Calculated properties

DFT (r2SCAN) run on MoNb2W3 [P4/mmm] finished: average DOS within approximately ±0.4 eV of the Fermi level = 0.487 states/eV per atom, highest Γ-point phonon frequency of the simulation cell = 263.2 1/cm
LDA (VWN) run on In1 La2 N1 Sr1 [P4/mmm, No. 123] finished: average DOS within approximately ±0.4 eV of the Fermi level = 0.650 states/eV per atom
r²SCAN+rVV10 run on Ta3Se2 [I4/mmm] finished: average DOS within approximately ±0.4 eV of the Fermi level = 0.496 states/eV per atom
HSEsol run on ThCr2Si2-type GdIr2Si2, -2% equibiaxial strain in (001) finished: average DOS within approximately ±0.4 eV of the Fermi level = 0.247 states/eV per atom, highest spin moment of any atom = 7.148 μ_B, strain energy = 18.61 meV atom⁻¹, average in-plane stress (tensile positive) = -9.464 GPa